Simulation summary

| compound | symmetry | theory | result |
|---|---|---|---|
| Fr2ZrP2O8 | P-3m1, trigonal | DFT (r2SCAN) | formation enthalpy -2.8 eV atom⁻¹ |
| Zn4RuY5 | P4/mmm, tetragonal | DFT (r2SCAN) | density of electronic states at εF 0.78 per eV per atom |